Simulation summary

| Compound | Space group | System | Theory | Remark | Result |
|---|---|---|---|---|---|
| Ti$_{3}$InN$_{2}$ | P6$_{3}$/mmc | neutral missing titanium atom (VTi) (3-fold site), cell size N$_{atoms}$ = 48 | v2-sregTM | - | electronic DOS in a window of about ±0.4 eV centered on the Fermi energy 0.487 states/eV per atom |
| Ba2MgAl7 | P-4m2 | neutral Ba vacancy, 30-atom cell | HSE | - | electronic DOS in a window of about ±0.4 eV centered on the Fermi energy 0.289 states/eV per atom |
| SrCa$_{2}$Zn$_{5}$Ga$_{4}$ | C2 | - | GGA-PBEsol | - | electronic DOS in a window of about ±0.4 eV centered on the Fermi energy 0.368 states/eV per atom; G$_{Hill}$ 36.14 GPa; VRH-averaged elastic modulus E 90.24 GPa; highest zone-center phonon frequency of the computed cell 217.5 cm⁻¹; mixing enthalpy with respect to R$\bar{3}$m SrCa$_{2}$Zn$_{9}$ and R$\bar{3}$m SrCa$_{2}$Ga$_{9}$ -38.16 meV/atom; Hill-averaged Poisson ratio 0.248 |
| Ni$_{3}$AuC | Pm$\bar{3}$m | gallium replacing gold (GaAu), 1 of 8 replaced | optB86b-vdW | - | electronic DOS in a window of about ±0.4 eV centered on the Fermi energy 0.806 states/eV per atom; highest spin moment of any atom 0.000 μB |
| ZrTiPd$_{2}$Cu$_{2}$In$_{2}$ | P$\bar{4}$m2 | scandium replacing zirconium (ScZr), 1 of 4 replaced | GGA-PBEsol | - | electronic DOS in a window of about ±0.4 eV centered on the Fermi energy 0.491 states/eV per atom |
| Mg7YZn5 | Cm | neutral Zn vacancy (12-fold site), 26-atom cell | r²SCAN | - | electronic DOS in a window of about ±0.4 eV centered on the Fermi energy 0.384 states/eV per atom |
| ScRhCoIn | F-43m | - | r²SCAN+SOC | - | electronic DOS in a window of about ±0.4 eV centered on the Fermi energy 0.397 states/eV per atom |
| RuCuAl$_{6}$ | P2/m | neutral missing ruthenium atom (VRu), cell size N$_{atoms}$ = 32 | r²SCAN | - | electronic DOS in a window of about ±0.4 eV centered on the Fermi energy 0.403 states/eV per atom |
| Pt$_{7}$Ge | Fm$\bar{3}$m | neutral platinum-on-germanium antisite defect (PtGe), cell size N$_{atoms}$ = 32 | r²SCAN | - | electronic DOS in a window of about ±0.4 eV centered on the Fermi energy 1.121 states/eV per atom |
| Zr$_{6}$AuSn | Pm$\bar{3}$ | antimony replacing tin (SbSn), 1 of 4 replaced | HSE | - | electronic DOS in a window of about ±0.4 eV centered on the Fermi energy 0.605 states/eV per atom |
| La6PtSe5 | C2/m | neutral Se vacancy (site 3 of 3), 36-atom cell | GGA-PBEsol | - | electronic DOS in a window of about ±0.4 eV centered on the Fermi energy 0.677 states/eV per atom |
| ordered W$_{0.125}$Mo$_{0.875}$ | P4/mmm | neutral missing tungsten atom (VW), cell size N$_{atoms}$ = 32 | r²SCAN+SOC | doubtful | electronic DOS in a window of about ±0.4 eV centered on the Fermi energy 0.567 states/eV per atom |
| ZrNiBi | F-43m | Cu substituting for Ni, 1 in 8 | r²SCAN | doubtful: the cell may not be fully relaxed | electronic DOS in a window of about ±0.4 eV centered on the Fermi energy 0.668 states/eV per atom |
| Sr3NbAl2O9 | P-3m1 | - | r²SCAN | - | electronic DOS in a window of about ±0.4 eV centered on the Fermi energy 0.342 states/eV per atom |
| Zr$_{4}$C$_{3}$P | P6$_{3}$/mmc | scandium replacing zirconium (ScZr) (6-fold site), 1 of 24 replaced | HSE | - | electronic DOS in a window of about ±0.4 eV centered on the Fermi energy 0.154 states/eV per atom |
| IrNi2 | I4/mmm | Pt substituting for Ir, 20% Pt | HSE | - | electronic DOS in a window of about ±0.4 eV centered on the Fermi energy 0.340 states/eV per atom; spin polarization P close to the Fermi level -23.62 % |
| Co$_{2}$AlSi$_{2}$ | P$\bar{3}$m1 | - | vdW-DF3-opt1 | - | electronic DOS in a window of about ±0.4 eV centered on the Fermi energy 0.326 states/eV per atom |
| BaPtAl$_{2}$ | Cmcm | neutral missing barium atom (VBa), cell size N$_{atoms}$ = 32 | MS-B86bl | - | electronic DOS in a window of about ±0.4 eV centered on the Fermi energy 0.490 states/eV per atom |
| Y$_{3}$Zn$_{9}$Al$_{2}$ | C2/m | neutral missing zinc atom (VZn) (8-fold site), cell size N$_{atoms}$ = 28 | r²SCAN | - | electronic DOS in a window of about ±0.4 eV centered on the Fermi energy 0.479 states/eV per atom |
| Mg$_{14}$NiSn | P$\bar{6}$m2 | - | LDA | - | electronic DOS in a window of about ±0.4 eV centered on the Fermi energy 0.343 states/eV per atom |
| Hf$_{2}$TaFe | Fmmm | - | GGA-PBEsol | doubtful: it relaxed to a cell whose proportions differ from the given one's by over 8% | electronic DOS in a window of about ±0.4 eV centered on the Fermi energy 0.985 states/eV per atom; spin polarization P close to the Fermi level 1.44 %; highest spin moment of any atom 0.736 μB |
| Au$_{5}$In$_{5}$Sn$_{2}$Bi$_{3}$ | R3m | - | r²SCAN+SOC | - | electronic DOS in a window of about ±0.4 eV centered on the Fermi energy 0.369 states/eV per atom |
| Co3Pd2Ni3 | P3m1 | Fe substituting for Ni (site 2 of 3), 8.33% Fe | r²SCAN | - | electronic DOS in a window of about ±0.4 eV centered on the Fermi energy 0.949 states/eV per atom; spin polarization P close to the Fermi level -69.74 %; total spin magnetic moment of the cell 37.11 μB; highest spin moment of any atom 3.213 μB |
| Ca$_{2}$ScPd$_{3}$As$_{4}$ | P$\bar{4}$m2 | - | HISS | - | electronic DOS in a window of about ±0.4 eV centered on the Fermi energy 0.309 states/eV per atom |